Computed values

- Al8P7As in R3m: PET-OMAD-S (machine-learned potential) ΔH_f -0.5 eV/atom
- MgCdZn3Te5 in R3m: MACE-MPA-0+D3(BJ) (machine-learned potential) ΔH_f -0.4 eV/atom
- MgZn4SeTe4 in Imm2: LDA (remark: doubtful: it includes the strain energy of another functional's geometry) ΔH_f -0.5 eV/atom
- InSb3P2As2 in Cm: PBEsol+D3(BJ) (remark: doubtful: it includes the strain energy of another functional's geometry) ΔH_f 0.2 eV/atom